First-principles data

We ran r2SCAN+rVV10 on RhAsS (space group P213) and found that its cell volume per atom is 16.2 A^3/atom. We ran r2SCAN on hexagonal Sc5Ge3 (space group P6_3/mcm) (NSP calculation) and found that its volumetric mass density is 4.57 g cm⁻³, its atomisation energy per atom is 4.89 eV per atom and its density of states at the Fermi level is 0.546 per eV per atom.